DFT results

According to r²SCAN+D4, Ba3Li2ZnCd3Ga6 (#5) (remark: doubtful: it includes the strain energy of another functional's geometry) has an energy relative to the composition-weighted average of BaZnCdGa2 and BaLiCdGa2 in their Imm2 forms of 0.020 meV atom⁻¹.